Calculated properties

DFT (r2SCAN) run on monoclinic Cd2PbSeS2 (Cm) (remark: doubtful: the cell and its end members may not have kept one structure) finished: mixing enthalpy with respect to Imm2 PbCd2S3 and Imm2 PbCd2Se3 = -1.601 meV atom⁻¹